{"formula": "NiClBr", "sg": "R3m", "case": "sheet, 2 layers", "xc": "HSE06", "remark": "doubtful", "ionization energy [eV]": 6.79}
{"formula": "TiMoCS", "sg": "P-6m2", "case": "(11-20) surface, 4.8 Å film", "xc": "PBE", "mean distance to the nearest neighbour [Å]": 2.155, "distance between the film's outermost nuclei [Å]": 6.010, "shortest distance between two atoms [Å]": 2.035}
{"formula": "B8C4TeSe3", "case": "sheet", "xc": "PBEsol", "mean distance to the nearest neighbour [Å]": 1.751, "height between the outermost atoms [Å]": 3.425, "lattice constant a [Å]": 5.881, "mean distance from Te to its 3 nearest neighbours [Å]": 2.374, "mean distance from Se to its 3 nearest neighbours [Å]": 1.990}
{"formula": "SnSi2Ge3 (11-20) surface", "sg": "P3m1", "case": "8.1 Å film, hydrogen-capped", "xc": "WC", "ionization energy [eV]": 4.50}
{"formula": "TiTa (010) surface", "sg": "Cmmm", "case": "13.7 Å film", "xc": "PBEsol", "surface energy [J/m²]": 2.29}
{"formula": "Ge2InSbSe5", "sg": "P3m1", "case": "antimony-site lead, 1 in 4", "xc": "rev-vdW-DF2", "remark": "doubtful", "substitution energy [eV]": -0.78}
{"formula": "GeSb2S2Te2", "sg": "R3m", "case": "sheet, 2 layers", "xc": "r2SCAN", "remark": "doubtful", "electron affinity [eV]": 6.28}
{"formula": "AgCu2Sn (100) surface", "sg": "Pmn2_1", "case": "6.7 Å film", "xc": "PBEsol", "work function [eV]": 4.63}
{"formula": "BaSnHf2O6", "sg": "Pmm2", "case": "oxygen-site fluorine (4-fold site), 8.33% F", "xc": "r2SCAN", "lattice constant a [Å]": 4.154, "lattice constant b [Å]": 8.337, "lattice constant c [Å]": 4.191, "mean distance from the doped site to its 2 nearest neighbours [Å]": 2.219, "change in volume per atom [%]": 1.488}
{"formula": "zinc-blende InSb", "sg": "F-43m", "case": "(110) surface, 11.6 Å film", "xc": "LDA", "remark": "doubtful: it includes the strain energy of another functional's geometry", "surface energy [J/m²]": 0.55}
{"formula": "MnPtSb", "sg": "F-43m", "case": "neutral Sb-on-Pt antisite, 24-atom cell", "xc": "PBEsol", "density of states within about 0.4 eV of the Fermi level [states/eV per atom]": 0.390, "spin polarisation near the Fermi level [%]": 2.35, "net spin moment of the cell [μB]": 34.55, "largest spin moment on one atom [μB]": 3.889}
{"formula": "TiS3", "sg": "P2_1/m", "case": "sheet, 3 layers", "xc": "r2SCAN+D3(BJ)", "mean distance to the nearest neighbour [Å]": 2.243, "height between the outermost atoms [Å]": 23.15, "mean spacing of the layers [Å]": 8.741}
{"formula": "ZrGe2 (001) surface", "sg": "Cmcm", "case": "9.4 Å film", "xc": "PBEsol", "work function [eV]": 4.25}
{"formula": "WTiN2 (10-10) surface", "sg": "P-3m1", "case": "4.9 Å film", "xc": "PBEsol", "remark": "doubtful: it includes the strain energy of another functional's geometry", "surface energy [J/m²]": 2.20}
{"formula": "CoCuGe2", "sg": "Pmn21", "case": "(100) surface, 7.0 Å film", "xc": "PBEsol", "surface energy [J/m²]": 1.60}
{"formula": "YSc2In2N5 (010) surface", "sg": "Imm2", "case": "9.2 Å film", "xc": "r2SCAN+rVV10", "surface energy [J/m²]": 1.27}